First-principles data

La2Pd2O7 in Fd-3m, (331) surface | r²SCAN (remark: may be polar) | surface energy: 1.3 J/m2
Ge7HfSc2Te12 in C2/m, (021) facet | r²SCAN+rVV10 | surface energy: 0.4 J/m2